{"compound": "amorphous HfO2 film surface with an areal OH density of 6.7/nm²", "system": "reaction HfCl4 → HfCl3* + Cl* at a full inhibitor layer of pivalic acid (bound by tBuCOOH + OH* → C5H9O2* + H2O; 3.3 per nm²), less one molecule per cell,, slab cell with a surface area of 1.19 nm²", "method": "rev-vdW-DF2//r2SCAN+rVV10", "remark": "not checked against measurements; in the adsorbed product the ligand only bridges to the surface; one patch of a glass that a learned potential made", "reaction energy (from the separated reactants to the adsorbed products) [eV]": -1.61}